First-principles data

Compound, Case, Functional, Remark, C_Q(¹⁷O) [MHz], ηQ
InGaZnO4 in a low-density amorphous state at 4.75 g/cm³, "O atom (neighbours Ga at 1.83 Å (which has 4 O), Ga at 1.93 Å (5 O), Ga at 1.99 Å (5 O); 2.71 Å from the defect) at an O vacancy (charge +2; the missing O was bonded to 1 In and 2 Ga; nearest metals In at 2.0 Å, Ga at 2.7 Å, Ga at 3.0 Å, Ga at 3.2 Å and Ga at 3.7 Å)", r2SCAN, such values missed their lab check; a learned potential made the glass; includes a lasting rearrangement of the glass, 3.72, 0.68